[DFT (r2SCAN)] YCu3Te3 (yttrium copper telluride) [R-3]: occupied Te 5p band centre relative to the VBM = -3.63 eV
[r²SCAN+rVV10] ScTeI [Pmmn]: occupied I 5p band centre relative to the VBM = -2.62 eV
[r²SCAN+rVV10] ZnInGaTe2S2 [P1]: occupied Ga 4s band centre relative to the VBM = -7.30 eV, Ga 4p orbital occupancy per atom = 1.8, Te 5s orbital occupancy per atom = 1.7, occupied Te 5s band centre relative to the VBM = -10.59 eV, Te 5p orbital occupancy per atom = 4.4, occupied Te 5p band centre relative to the VBM = -2.03 eV
[r²SCAN+U+rVV10] KYCuBr6 (potassium yttrium copper bromide) [C2]: occupied Br 4p band centre relative to the VBM = -1.40 eV
[r²SCAN+rVV10] Rb2NbI4Cl2 [C2/m]: occupied Cl 3p band centre relative to the VBM = -3.81 eV
[r²SCAN+rVV10] TlAgIn2Cl8 [R-3]: occupied In 5s band centre relative to the VBM = -7.03 eV, In 5p orbital occupancy per atom = 1.4, Cl 3p orbital occupancy per atom = 5.4, occupied Cl 3p band centre relative to the VBM = -2.30 eV
[r²SCAN+rVV10] Ba4SiSb4 [P42/nmc]: occupied Sb 5p band centre relative to the VBM = -1.48 eV
[DFT (r2SCAN)] Cu13SnVAs2S16 [Cc]: occupied V 3d band centre relative to the VBM = -3.17 eV, As 4s orbital occupancy per atom = 1.6, occupied As 4s band centre relative to the VBM = -13.14 eV, As 4p orbital occupancy per atom = 2.7, S 3p orbital occupancy per atom = 4.8, occupied S 3p band centre relative to the VBM = -4.36 eV
[DFT (r2SCAN)] Bi2ZnS4 (bismuth zinc sulfide) [C2/m]: occupied S 3p band centre relative to the VBM = -2.30 eV
[DFT (r2SCAN)] CuBeGaSe3 (copper beryllium gallium selenide) [Cm]: occupied Se 4p band centre relative to the VBM = -4.09 eV
[r²SCAN+rVV10] antimony telluride [C2/m]: occupied Te 5p band centre relative to the VBM = -2.58 eV
[r²SCAN+rVV10] BaSnTe2 (barium tin telluride) [P21/c]: occupied Te 5s band centre relative to the VBM = -10.28 eV, Te 5p orbital occupancy per atom = 4.8, occupied Te 5p band centre relative to the VBM = -1.64 eV